1. Pt2GaAl2 (space group P-3m1): DFT-PBEsol phonon-limited resistivity along the most conductive direction at 300 K 6.46 μΩ-cm, resistivity anisotropy ρ_max/ρ_min 2.21, ρph(77 K) from Ziman's resistivity formula 1.31 μΩ-cm, phonon-limited (1/ρ)(dρ/dT) at T = 300 K 0.366 % per K, Drude transport lifetime τtr at T = 300 K 20.7 fs, DFT-PBEsol intraband plasma frequency 5.47 eV
2. ε-ZrH2 (space group I4/mmm): DFT-PBEsol phonon-limited resistivity along the most conductive direction at 300 K 12.82 μΩ-cm, resistivity anisotropy ρ_max/ρ_min 1.06, square-wire resistivity ρ (w = 8 nm, T = 300 K) 33.1 μΩ-cm
3. Co3SnGe2 (space group P6/mmm): DFT-PBEsol phonon-limited resistivity along the most conductive direction at 300 K 3.38 μΩ-cm, resistivity anisotropy ρ_max/ρ_min 15.77, square-wire resistivity ρ (w = 8 nm, T = 300 K) 5.3 μΩ-cm
4. PtTeSe (space group P3m1): DFT (r2SCAN) phonon-limited resistivity along the most conductive direction at 300 K 48.77 μΩ-cm, resistivity anisotropy ρ_max/ρ_min 1.02, phonon-limited resistivity at 77 K from the Ziman formula (r2SCAN) 9.03 μΩ-cm, temperature coefficient of the phonon-limited resistivity at 300 K in r2SCAN 0.35 % per K, Drude momentum relaxation time at T = 300 K calculated with r²SCAN 15.4 fs, unscreened plasma frequency ωp from the r²SCAN functional 2.54 eV
5. CaYS2 (space group R-3m): DFT-PBEsol phonon-limited resistivity along the most conductive direction at 300 K 17.92 μΩ-cm, resistivity anisotropy ρ_max/ρ_min 1.38, square-wire resistivity ρ (w = 8 nm, T = 300 K) 36.1 μΩ-cm
6. Li2RhF (space group R-3m): DFT-PBEsol phonon-limited resistivity along the most conductive direction at 300 K 9.47 μΩ-cm, resistivity anisotropy ρ_max/ρ_min 1723.31, ρph(77 K) from Ziman's resistivity formula 2.13 μΩ-cm, phonon-limited (1/ρ)(dρ/dT) at T = 300 K 0.36 % per K, Drude transport lifetime τtr at T = 300 K 11.0 fs, DFT-PBEsol intraband plasma frequency 5.61 eV
7. fluorite PaO2: DFT-PBEsol phonon-limited resistivity along the most conductive direction at 300 K 37.08 μΩ-cm, resistivity anisotropy ρ_max/ρ_min 1.00, ρph(77 K) from Ziman's resistivity formula 2.75 μΩ-cm, phonon-limited (1/ρ)(dρ/dT) at T = 300 K 0.44 % per K, Drude transport lifetime τtr at T = 300 K 12.5 fs, DFT-PBEsol intraband plasma frequency 3.24 eV
8. ZrIn (space group P4/mmm): DFT-PBEsol phonon-limited resistivity along the most conductive direction at 300 K 12.87 μΩ-cm, resistivity anisotropy ρ_max/ρ_min 2.52, ρph(77 K) from Ziman's resistivity formula 2.79 μΩ-cm, phonon-limited (1/ρ)(dρ/dT) at T = 300 K 0.355 % per K, Drude transport lifetime τtr at T = 300 K 12.1 fs, DFT-PBEsol intraband plasma frequency 5.02 eV